Computed values

* NiAlNO (P4/nmm), (101) facet, 12.5 Å film: DFT-HSE06 (remark: doubtful: it includes the strain energy of another functional's geometry) surface energy γ 0.5 J/m^2
* scheelite-type KRuO₄, (100) facet, 8.5 Å film: MACE-MPA-0 (machine-learned potential) surface energy γ 0.2 J/m^2
* CaHgBr₂ (R3̄m), (112̄0) facet, 18.7 Å film: DFT (LDA) (remark: doubtful: it includes the strain energy of another functional's geometry) surface energy γ 0.2 J/m^2
* PtNi₂Si₄ (R3̄m), (112̄0) facet, 9.2 Å film: DFT-HSE06 (remark: doubtful: it includes the strain energy of another functional's geometry) surface energy γ 1.6 J/m^2
* IrP₂ (P2₁/c), (010) facet, 8.7 Å film: DFT-HSE06 (remark: doubtful: it includes the strain energy of another functional's geometry) surface energy γ 2.0 J/m^2
* Au4Al (P213), (001) surface, 10.4 Å film: DFT-HSE06 (remark: doubtful: it includes the strain energy of another functional's geometry) surface energy γ 1.1 J/m^2
* PtAg₂ (P2/m), (100) facet, 13.9 Å film: WC (remark: doubtful: it includes the strain energy of another functional's geometry) surface energy γ 1.2 J/m^2
* HfZr3Sb2P2 (P3m1), (11-20) surface, 3.8 Å film: DFT-HSE06 (remark: doubtful: it includes the strain energy of another functional's geometry) surface energy γ 1.2 J/m^2
* CaScCu₂Ga₂ (P3̄m1), (112̄0) facet, 8.6 Å film: DFT-HSE06 (remark: doubtful: it includes the strain energy of another functional's geometry) surface energy γ 1.4 J/m^2
* CaAlAsO (P63mc), (11-20) surface, 9.7 Å film: SevenNet-l3i5 (machine-learned potential) surface energy γ 0.6 J/m^2
* Rb₂K₂CdP₂ (R3̄m), (112̄0) facet, 5.8 Å film: DFT-PBEsol surface energy γ 0.2 J/m^2
* Co₃PdNi₃ (I4mm), (100) facet, 5.0 Å film: WC (remark: doubtful: it includes the strain energy of another functional's geometry) surface energy γ 2.6 J/m^2
* MnCo8 (I4/mmm), (001) surface, 3.5 Å film: DFT-HSE06 (remark: doubtful: it includes the strain energy of another functional's geometry) surface energy γ 1.7 J/m^2
* TiTaWRu (P4mm), (110) facet, 17.7 Å film: DFT (LDA) (remark: doubtful: it includes the strain energy of another functional's geometry) surface energy γ 3.1 J/m^2
* MoPt3Ni3 (P63/m), (0001) surface, 10.7 Å film: EAM (force field) surface energy γ 2.2 J/m^2
* Sc3Pd2Zn3 (P-62m), (10-10) surface, 11.9 Å film: HISS+SOC (remark: doubtful: it includes the strain energy of another functional's geometry) surface energy γ 1.7 J/m^2
* La₂Zn₂In (P4/mbm), (100) facet, 10.8 Å film: N12 (remark: doubtful: it includes the strain energy of another functional's geometry) surface energy γ 1.0 J/m^2
* MnRu₂As (Fm3̄m), (110) facet, 4.2 Å film: PBEsol+SOC surface energy γ 1.8 J/m^2
* HgGeSe (Pmn2₁), (110) facet, 6.6 Å film: DFT-r2SCAN (remark: doubtful: it includes the strain energy of another functional's geometry) surface energy γ 0.2 J/m^2
* Nb3Ge2 (P4/mbm), (100) surface, 10.2 Å film: HSE03 (remark: doubtful: it includes the strain energy of another functional's geometry) surface energy γ 2.3 J/m^2
* V₂Pd₃ (I4/mmm), (110) facet, 7.6 Å film: DFT (LDA) (remark: doubtful: it includes the strain energy of another functional's geometry) surface energy γ 2.9 J/m^2
* YScIn₂N₄ (P4mm), (110) facet, 7.0 Å film: PET-MAD-S 1.6+D3(BJ) (machine-learned potential) surface energy γ 1.3 J/m^2
* CsNaPo (P4/nmm), (100) surface, 5.4 Å film: DFT-r2SCAN surface energy γ 0.2 J/m^2
* Ge₂Si₅C (Cm), (010) facet, 9.2 Å film: DFT-HSE06 (remark: doubtful: it includes the strain energy of another functional's geometry) surface energy γ 1.0 J/m^2
* Cu2ZnCl4 (I-42m), (101) surface, 4.7 Å film: DFT-HSE06 surface energy γ 0.1 J/m^2
* MoAs₂ (Cmc2₁), (010) facet, 11.7 Å film: DFT-PBEsol surface energy γ 1.2 J/m^2
* ScSbTe (Pnma), (010) surface, 4.0 Å film: DFT-PBEsol surface energy γ 0.7 J/m^2
* Pt₂SnBi (P6̄m2), (112̄0) facet, 10.6 Å film: optB86b-vdW (remark: doubtful: it includes the strain energy of another functional's geometry) surface energy γ 1.0 J/m^2
* Co₃NiCu₃ (I4mm), (100) facet, 5.0 Å film: PET-OMat-S (machine-learned potential) surface energy γ 2.0 J/m^2
* VNi2Al (P4/mmm), (110) surface, 3.7 Å film: DFT-PBEsol surface energy γ 2.3 J/m^2
* MgCo₄Sn₆ (I4̄2m), (001) facet, 4.7 Å film: DFT (LDA) (remark: doubtful: it includes the strain energy of another functional's geometry) surface energy γ 1.5 J/m^2
* Hg3STe2 (Cmc21), (100) surface, 6.7 Å film: Stillinger-Weber (force field) surface energy γ 0.4 J/m^2